## In2Al3P5 [Imm2]
r2SCAN results
harmonic mean of the directional hole effective masses: 0.330 m0

## ZnCd5S4Se2 [Cm]
optB88-vdW results
harmonic mean of the directional hole effective masses: 0.278 m0

## Ga$_{4}$BSb$_{5}$ [I$\bar{4}$m2]
MGGAC results
harmonic mean of the directional hole effective masses: 0.158 m0

## GeHfN2O [Cm]
r2SCAN results
harmonic mean of the directional hole effective masses: 1.681 m0

## Cd$_{3}$ZnS$_{3}$Se [R3m]
r2SCAN results
harmonic mean of the directional hole effective masses: 0.365 m0

## B$_{6}$P$_{2}$AsSb$_{3}$ [P3m1]
mTASK results
harmonic mean of the directional hole effective masses: 0.224 m0

## Fr2MnI2Cl4 [I4/mmm]
HISS results
harmonic mean of the directional hole effective masses: 0.593 m0
largest on-site spin moment: 3.792 Bohr magnetons

## Mg2CdHgSe4 [I-42m]
r2SCAN results
harmonic mean of the directional hole effective masses: 0.352 m0